According to LAK on r2SCAN geometries, a Zn atom (bonded to 5 O; to 4 O without the defect; 3.25 Å from the defect) at an O vacancy holding one H (charge -1; as H on metal; the missing O was bonded to 1 In and 2 Ga; nearest metals Ga at 1.5 Å, Zn at 1.6 Å, Zn at 2.3 Å, Ga at 2.5 Å and Ga at 3.0 Å) in amorphous-phase InGaZnO₄ (remark: such values missed their lab check; a learned potential made the glass; metals trap two of the electrons, and in HSE06 such forms are almost never as stable as charge +1) has a C_Q (e²qQ/h) of ⁶⁷Zn of 15.9 MHz.